Calculated properties

rhombohedral Rh$_{4}$Co (#166) by GGA-PBEsol (remark: without LO-TO splitting) -> maximum zone-center phonon frequency (no LO-TO splitting) 274 cm⁻¹
monoclinic WMo$_{2}$S$_{5}$Te (#8) by rVV10 (remark: without LO-TO splitting) -> maximum zone-center phonon frequency (no LO-TO splitting) 418 cm⁻¹
tetragonal BaSrMg$_{2}$Bi$_{4}$ (#107) by GGA-PBEsol (remark: without LO-TO splitting) -> maximum zone-center phonon frequency (no LO-TO splitting) 251 cm⁻¹
Ti2TaMn (P4/mmm) by GGA-PBEsol (remark: without LO-TO splitting) -> maximum zone-center phonon frequency (no LO-TO splitting) 301 cm⁻¹
cubic Hf$_{6}$Al$_{2}$N (#225) by PET-OMat-S (machine-learned potential) (remark: without LO-TO splitting) -> maximum zone-center phonon frequency (no LO-TO splitting) 508 cm⁻¹
rhombohedral Fe$_{3}$Co$_{2}$Ni$_{2}$ (#160) by PET-OMat-S (machine-learned potential) (remark: without LO-TO splitting) -> maximum zone-center phonon frequency (no LO-TO splitting) 293 cm⁻¹
cubic MgZrCo$_{2}$ (#225) by PET-OMat-S (machine-learned potential) (remark: without LO-TO splitting) -> maximum zone-center phonon frequency (no LO-TO splitting) 311 cm⁻¹
orthorhombic La$_{5}$Ga$_{2}$ (#72) by MACE-MPA-0 (machine-learned potential) (remark: without LO-TO splitting) -> maximum zone-center phonon frequency (no LO-TO splitting) 124 cm⁻¹
Zr3CoAl3Sn2 (P-62m) by GGA-PBEsol (remark: without LO-TO splitting) -> maximum zone-center phonon frequency (no LO-TO splitting) 352 cm⁻¹
monoclinic In$_{4}$AlP$_{2}$Sb$_{3}$ (#8) by SevenNet-l3i5 (machine-learned potential) (remark: without LO-TO splitting) -> maximum zone-center phonon frequency (no LO-TO splitting) 338 cm⁻¹
monoclinic Ru$_{2}$Co$_{3}$Ni$_{2}$ (#8) by MACE-MPA-0 (machine-learned potential) (remark: without LO-TO splitting) -> maximum zone-center phonon frequency (no LO-TO splitting) 214 cm⁻¹
tetragonal Rh$_{2}$Pt (#139) by MACE-MPA-0 (machine-learned potential) (remark: without LO-TO splitting) -> maximum zone-center phonon frequency (no LO-TO splitting) 204 cm⁻¹
tetragonal MgSc$_{3}$In$_{2}$ (#123) by MACE-MPA-0 (machine-learned potential) (remark: without LO-TO splitting) -> maximum zone-center phonon frequency (no LO-TO splitting) 258 cm⁻¹
cubic YFeF$_{6}$ (#225) by GGA-PBEsol (remark: without LO-TO splitting) -> maximum zone-center phonon frequency (no LO-TO splitting) 619 cm⁻¹
hexagonal V$_{4}$AuAsN$_{2}$ (#187) by GGA-PBEsol (remark: without LO-TO splitting) -> maximum zone-center phonon frequency (no LO-TO splitting) 620 cm⁻¹
monoclinic Hf$_{2}$SSe$_{3}$ (#10) by rVV10 (remark: without LO-TO splitting) -> maximum zone-center phonon frequency (no LO-TO splitting) 281 cm⁻¹